We ran r²SCAN+rVV10 on EtCOOH adsorbed on dried amorphous SiO2, with strained, exposed Si and 1.4 free OH per nm² (molecular adsorption, coverage 0.69 nm⁻²) (remark: one small patch, and a learned potential made the glass; the surface is metastable, as it has a lower form; at best metastable, as a reacted form is lower in r2SCAN+rVV10) and found that its deformation energy of the surface is 1.38 eV, its deformation energy of the adsorbate is 0.67 eV, its interaction energy of the deformed adsorbate and surface is -3.71 eV and its nonlocal dispersion term of the adsorption energy is -0.29 eV.